Simulation summary

crystal  system  functional  remark  result
the reaction Mo(CH2CHCH2)4* → Mo(CH2CHCH2)3* + CH2CHCH2* on Mo(110) precovered with 11.4 H per nm²  1.75 nm² cell  r²SCAN+rVV10//rev-vdW-DF2  the same calculation in rev-vdW-DF2 missed its lab check on clean surfaces' barriers; any barrier to entering the layer is left out  transition-state energy relative to the gas-phase reactant -0.96 eV
reaction Ir(C2H4)2(Cp)* → Ir(C2H4)(Cp)* + C2H4* on Ir(211)  -  r²SCAN+rVV10//rev-vdW-DF2  the same calculation in rev-vdW-DF2 missed its lab check; it probably has a faster way to split; only an estimate, as no saddle converged; further bonds break past the saddle  transition-state energy relative to the gas-phase reactant -5.36 eV
reaction Rh(CH2CHCHCH2)(Cp)* → Rh(CH2CHCHCH)(Cp)* + H* on Rh(100)  -  optB88-vdW//rev-vdW-DF2  the same calculation in rev-vdW-DF2 missed its lab check; it probably has a faster way to split  transition-state energy relative to the gas-phase reactant -3.10 eV
the reaction N2H4* → NH2NH* + H* on Ru(0001) precovered with 2.0 CH2CHCHCH2 per nm²  1.02 nm² cell  RPBE//rev-vdW-DF2  any barrier to entering the layer is left out  transition-state energy relative to the gas-phase reactant 0.63 eV
NiCl2(ad) → NiCl(ad) + Cl(ad) on Al/Ni-terminated NiAl(110) precovered with 22.4 × 10¹⁴ Ni atoms/cm²  surface cell area 0.94 nm²  optB88-vdW//rev-vdW-DF2  the same calculation in rev-vdW-DF2 missed its lab check on clean surfaces' barriers; the saddle has no imaginary mode on a rigid slab; the surface itself rearranges; the program warned about an electronic state; the layer rearranges into a higher form than its reference, and a lower one may exist; the saddle is mainly another motion than the bond's breaking  transition-state energy relative to the gas-phase reactant -3.82 eV; ETS(covered) − ETS(clean), both relative to the gas phase -0.95 eV
bond scission step SiH3CH3* → SiH2CH3* + H* on the Co/Si-terminated (100) facet of CoSi decorated with Co adatoms at 20.5 nm⁻²  surface cell area 1.17 nm²  rev-vdW-DF2  this method missed its lab check on clean surfaces' barriers; only an estimate, as no saddle converged  transition-state energy relative to the gas-phase reactant -2.13 eV; ETS(covered) − ETS(clean), both relative to the gas phase -1.12 eV